Calculated properties

transition-state theory on optB88-vdW//r²SCAN+rVV10 predicts that the reaction O-[C3H9Si]* + AlHMe2 → O-AlHMe* + [C3H9Si]Me (AlHMe2 = hydridodimethylaluminium) at a full inhibitor layer of (dimethylamino)trimethylsilane (bound by SiMe3(NMe2) + H* → SiC3H9* + C2H7N; 2.8 per nm²) on amorphous SiO2 with 4.1 OH/nm² (1.45 nm² supercell, gas pressure 10 Pa) (remark: not checked against measurements; one patch of a glass that a learned potential made; the slab has a lower form; with estimated vibrations) has a log10 of the net rate per site in s⁻¹ at 150 °C, for this reaction in the absence of competing ones of -9.5, a log10 of the net rate per site in s⁻¹ at 250 °C, for this reaction in the absence of competing ones of -8.1 and a log10 of the net rate per site in s⁻¹ at 350 °C, for this reaction in the absence of competing ones of -7.1.

optB88-vdW//r²SCAN+rVV10 predicts that the reaction Mo(cht)(CO)3 → Mo(cht)(CO)2* + CO (Mo(cht)(CO)3 = tricarbonyl(cycloheptatriene)molybdenum) on amorphous HfO2 with 6.7 OH/nm² (lateral cell area: 1.19 nm²) (remark: r2SCAN+rVV10 missed its lab check on barriers; one patch of a glass that a learned potential made; the saddle may be that of another motion) has an energy barrier with respect to the adsorbed state of 1.74 eV and an apparent activation energy relative to the separated reactants of 0.44 eV.

transition-state theory on rev-vdW-DF2//r²SCAN+rVV10 gives bis(ethylcyclopentadienyl)ruthenium adsorbed on a full inhibitor layer of pyridine (bound by pyridine → C5H4N* + H*; 2.0 per nm²) on amorphous MoO3 surface bearing 4.1 OH groups per square nanometer, a model of the native oxide on Mo metal (lateral cell area: 1.46 nm²) (remark: not checked against measurements; a structure isn't fully relaxed; one patch of a glass that a learned potential made; with estimated vibrations) an Arrhenius Ea for molecular desorption at 250 °C of 0.85 eV, a log10(k_des/s⁻¹) for molecular desorption at 150 °C of 8.1, a log10(k_des/s⁻¹) for molecular desorption at 250 °C of 10.0 and a log10(k_des/s⁻¹) for molecular desorption at 350 °C of 11.3.

rev-vdW-DF2//r²SCAN+rVV10 predicts that the reaction MoO2(acac)2 → C10H13MoO6* + H* (by C-H scission, on the surface's metal atoms; MoO2(acac)2 = bis(acetylacetonato)dioxomolybdenum) on bare cubic TaN(100), distorted (1.54 nm² cell) (remark: r2SCAN+rVV10 missed its lab check on barriers; a structure isn't fully relaxed; crowded by its periodic images; its electronic state is in doubt; other bonds change too; the adsorbed molecule has a nearly broken bond; the ideal slab's distortion is peculiar to this cell) has an energy barrier with respect to the adsorbed state of 0.51 eV.